First-principles data

Q: What does r2SCAN+rVV10 give for TiSeF8 (P2_12_12_1)?
A: The density is 3.31 g/cm³, the energy above competing phases is -6 meV/atom and the cohesive energy is 4.22 eV/atom.

Task: estimate the r2SCAN+U result for Cs2TlFeF6 (Fm-3m).
Answer: theoretical band gap 2.99 eV

Task: estimate the r2SCAN+rVV10 result for KZr3F13 (R-3m).
Answer: shear modulus 32 GPa and Young's modulus 81 GPa

Task: estimate the r2SCAN meta-GGA result for Sc3In3N2O2F20 (P1).
Answer: volume 14.8 Å³ per atom

Task: estimate the r2SCAN meta-GGA result for Sc3AlN4 (P3m1).
Answer: formation energy -2.00 eV per atom

Q: What does r2SCAN+U give for InV3O8 (C2/c)?
A: The formation energy is -2.32 eV per atom.

Q: What does r2SCAN+rVV10 give for MnVSe3F (P1) (remark: the magnetic order is undecided)?
A: The magnetic moment is 0.73 μB per atom.

Q: What does r2SCAN meta-GGA give for high-pressure clinoenstatite (MgSiO3) (C2/c)?
A: The theoretical least direct gap is 5.71 eV.
In the lab, MgSiO3 (enstatite, Pbca) shows a band gap of 8.8 eV (300 K, normal-incidence specular reflectance).

Q: What does r2SCAN+rVV10 give for YBiIrO5 (P-1)?
A: The density is 9.00 g/cm³ and the cohesive energy is 5.53 eV/atom.

Q: What does r2SCAN0 give for pyrite-type MgF2?
A: The formation energy is -3.87 eV per atom.
As measured, MgF2 (P42/mnm) has a formation enthalpy of -1113 kJ/mol (298 K).

Task: estimate the DFT (PBEsol) result for MoCrRu4ZnAl (P4/mmm).
Answer: shear modulus 115 GPa and Young's modulus 300 GPa

Q: What does r2SCAN+rVV10 give for Zn5CN2 (P21)?
A: The magnetic moment is 0.00 μB per atom.

Q: What does r2SCAN meta-GGA give for the Mn2Fe2AlB4 (141) surface (Immm)?
A: The surface energy is 2.31 J/m².

Q: What does r2SCAN+D4 give for ZrSi2S6 (P2/m)?
A: The density is 2.36 g/cm³.

Q: What does r2SCAN meta-GGA give for cubic perovskite BaMoO3 (Pm-3m)?
A: The bulk modulus is 184 GPa.

Q: What does r2SCAN+U give for MgScTaO5 (P2_1/c)?
A: The volume is 12.6 Å³ per atom.

Q: What does r2SCAN meta-GGA give for La2Th2Pu (R-3m)?
A: The formation energy is 0.02 eV per atom.

Task: estimate the r2SCAN+rVV10 result for the InSn3Sb (100) surface (C2/m).
Answer: surface energy 0.66 J/m²

Q: What does r2SCAN meta-GGA give for the Al2IrO6 (0001) surface (P-31m)?
A: The surface energy is 1.41 J/m².

Task: estimate the r2SCAN meta-GGA result for Ta2RuAu (Pmmm) (non-spin-polarized).
Answer: formation energy -0.21 eV per atom

Task: estimate the r2SCAN meta-GGA result for the ZrReSi (111) surface (P4/nmm).
Answer: work function 4.42 eV

Q: What does r2SCAN+rVV10 give for Mg2CoSe3 (P-3m1)?
A: The formation energy is -1.05 eV per atom.

Q: What does r2SCAN+rVV10 give for Cu2Fe2WS5 (P-1)?
A: The largest atomic moment is 3.24 μB, the magnetisation is 0.01 T, the size of the spin polarisation at Fermi level is 38 % and the lead of parallel spins over the best other order is -296 meV per magnetic atom.

Q: What does r2SCAN with spin-orbit coupling in second variation give for Ta4Mn5CoAl2 (P-4m2)?
A: The orbital moment of the most magnetic atom in r2SCAN is -0.006 μB.